We ran PET-OMat-S (machine-learned potential) on Mg3LiCu2 (space group P4/mmm) and found that its lowest zone-center optical phonon frequency (negative if imaginary) is 90.78 cm^-1. When Ca3N3Ni (space group Cmcm) is calculated with SevenNet-l3i5 (machine-learned potential), the lowest zone-center optical phonon frequency (negative if imaginary) is 102.5 cm^-1. When AgBi3Ca2Ni4 (space group P-4m2) is calculated with DFT (PBEsol), the lowest zone-center optical phonon frequency (negative if imaginary) is -43.82 cm^-1. We ran SevenNet-0 (machine-learned potential) on MgCrMn2B4 (space group Pmmm) and found that its lowest zone-center optical phonon frequency (negative if imaginary) is 127.7 cm^-1. When Cr7HfMo4Ta2V2 (space group I-42m) is calculated with SevenNet-l3i5 (machine-learned potential), the lowest zone-center optical phonon frequency (negative if imaginary) is 87.50 cm^-1. When C6H16Cu2N2O12 (space group P-1) is calculated with r2SCAN+D3(BJ), the lowest zone-center optical phonon frequency (negative if imaginary) is 45.84 cm^-1. When Cd2MnZn4 (space group I4/mmm) is calculated with MACE-MPA-0 (machine-learned potential) (remark: not the ground state), the lowest zone-center optical phonon frequency (negative if imaginary) is 25.38 cm^-1. When AgBaGa2 (space group Cmcm) is calculated with PET-OMAD-S (machine-learned potential), the lowest zone-center optical phonon frequency (negative if imaginary) is 47.22 cm^-1. We ran PET-OMat-S (machine-learned potential) on CaCs2Mg2Te4 (space group C2/m) and found that its lowest zone-center optical phonon frequency (negative if imaginary) is 36.80 cm^-1. When Ca2Lu2O5 (space group P4/mmm) is calculated with SOGGA, the lowest zone-center optical phonon frequency (negative if imaginary) is -162.9 cm^-1. We ran HSE06 hybrid DFT on F6NaTa (space group P42/mcm) and found that its lowest zone-center optical phonon frequency (negative if imaginary) is 30.26 cm^-1. When MgSe4Zn3 (space group C2/m) is calculated with PET-MAD-S 1.6 (machine-learned potential), the lowest zone-center optical phonon frequency (negative if imaginary) is -55.89 cm^-1. When Pb3Be2S5 (space group C2/m) is calculated with SevenNet-l3i5 (machine-learned potential), the lowest zone-center optical phonon frequency (negative if imaginary) is -199.5 cm^-1. When Ga3InP3Sb (space group P3m1) is calculated with BEEF-vdW, the lowest zone-center optical phonon frequency (negative if imaginary) is 50.08 cm^-1. We ran DFT (PBEsol) on YbB12 (space group Fm-3m) and found that its lowest zone-center optical phonon frequency (negative if imaginary) is 65.69 cm^-1. We ran DFT (PBEsol) on Ni2O6Sr (space group P-31m) and found that its lowest zone-center optical phonon frequency (negative if imaginary) is 90.46 cm^-1. We ran DFT (PBEsol) on BaO6Sb2 (space group P-31m) and found that its lowest zone-center optical phonon frequency (negative if imaginary) is 90.95 cm^-1, its mean clamped-ion dielectric constant is 3.488, its orientationally averaged refractive index in the long-wavelength limit is 1.867 and its birefringence Δn (n_e − n_o) is -0.145. When orthorhombic Se2Si ((001) biaxial strain, ε = +1.5%) is calculated with DFT-LDA, the lowest zone-center optical phonon frequency (negative if imaginary) is 43.31 cm^-1. When Au2Ga3Zn (space group Pn-3m) is calculated with HSE06 hybrid DFT, the lowest zone-center optical phonon frequency (negative if imaginary) is 53.70 cm^-1. When Cd4CuO5 (space group I4/m) is calculated with MACE-MPA-0 (machine-learned potential), the lowest zone-center optical phonon frequency (negative if imaginary) is 99.83 cm^-1. We ran HSEsol on Sr2AuAl (space group Amm2) and found that its lowest zone-center optical phonon frequency (negative if imaginary) is 52.49 cm^-1. When Sr3SiH2 (space group Cmcm) is calculated with DFT (PBEsol), the lowest zone-center optical phonon frequency (negative if imaginary) is 42.83 cm^-1. We ran DFT (PBEsol) on S2SnSr (space group Pmc21) and found that its lowest zone-center optical phonon frequency (negative if imaginary) is 26.21 cm^-1. We ran MACE-MPA-0 (machine-learned potential) on AsCdGe2P3Sn (space group P1) and found that its lowest zone-center optical phonon frequency (negative if imaginary) is 52.77 cm^-1. We ran SevenNet-0+D3(BJ) (machine-learned potential) on MgO4SnZn2 (space group Imm2) and found that its lowest zone-center optical phonon frequency (negative if imaginary) is -67.35 cm^-1. We ran DFT (PBEsol) on Na3PuO4 (space group Fmmm) (+3.6% biaxial strain in the (001) plane, other dimensions held) and found that its lowest zone-center optical phonon frequency (negative if imaginary) is 39.16 cm^-1. When FeMn3Ni4 (space group P4/mmm) is calculated with rVV10, the lowest zone-center optical phonon frequency (negative if imaginary) is 90.54 cm^-1. We ran DFT (PBEsol) on Ir2Nb (space group C2/m) and found that its lowest zone-center optical phonon frequency (negative if imaginary) is 82.94 cm^-1. We ran CHGNet 0.3.0 (machine-learned potential) on Bi2MnO9Sr3 (space group P-3m1) and found that its lowest zone-center optical phonon frequency (negative if imaginary) is -214.1 cm^-1. We ran DFT (PBEsol) on AsP2Sr (space group P-1) and found that its lowest zone-center optical phonon frequency (negative if imaginary) is 61.18 cm^-1. When BeLi2Si (space group F-43m) is calculated with DFT (PBEsol), the lowest zone-center optical phonon frequency (negative if imaginary) is 342.4 cm^-1. We ran PET-OMat-S (machine-learned potential) on PtRh4Ti5 (space group P4/mmm) and found that its lowest zone-center optical phonon frequency (negative if imaginary) is 42.52 cm^-1.